Computed values

crystal  symmetry  functional  rigidity modulus [GPa]  Young's modulus of elasticity [GPa]  Poisson's ratio ν  mass density [g cm⁻³]  bulk modulus [GPa]  universal anisotropic index
Sc6O2N  R-3  r2SCAN  69.9  173  0.23  3.68  108  0.19
GeIrS₃  P2₁/m  r2SCAN+rVV10  28.2  71.4  0.27  6.40  41.4  4.5
La₄Te₇  P4̄2m  r2SCAN+rVV10  28.6  73.1  0.28  6.52  54.5  0.10
In₄PdZr₅  P4/mmm  r2SCAN  50.4  131  0.29  8.01  106  0.61
Pt₄Pd₄Co  I4/mmm  r2SCAN  76.8  206  0.34  15.8  217  0.74
CoCsF₃  C2/m  r2SCAN+U  22.0  57.2  0.30  4.96  47.6  0.17
PaRb₂F₇  C2/c  r2SCAN  13.7  36.8  0.34  5.35  38.4  2.1
Mg₃Si₂  C2/c  r2SCAN  15.3  41.9  0.37  2.25  44.8  33
InAuLa₂Te₅  Cmc2₁  r2SCAN+rVV10  21.5  56.3  0.31  7.09  48.7  0.12
VAlGd₃S₇  P6₃  r2SCAN  38.8  97.2  0.25  5.11  65.2  0.14
Sr₂SbAs₂  P4/mbm  r2SCAN+rVV10  11.9  33.0  0.39  5.39  50.3  16
Ca3Al2Sn2  Immm  r2SCAN  30.2  73.9  0.22  3.47  43.1  0.42
PtIrRh₄Ni₂  P4/mmm  r2SCAN  127  325  0.29  14.3  253  0.50
Tc₇U₄Si₆  Im3̄m  r2SCAN  102  259  0.26  10.9  183  0.00
CdHo  Pm3̄m  r2SCAN  30.8  79.8  0.29  9.08  64.4  1.6
Cs2RbCo(CN)6  P21/c  r2SCAN  5.1  13.8  0.35  2.63  15.2  0.98